compound	system	method	remark	core-level F 1s binding-energy shift (relative to F bonded to C in gaseous C4F6, F-C 1.35 Å) [eV]
bare (-111) surface of monoclinic HfO2	F atom (bonded to Hf of the surface) of reacted hexafluorobutadiene (split into C4F5 (on Hf and O) and F (on Hf)), coverage 0.76 per nm²	HSE06 ΔSCF on r2SCAN+rVV10 geometries	not checked against measurements; other products may be lower	-5.11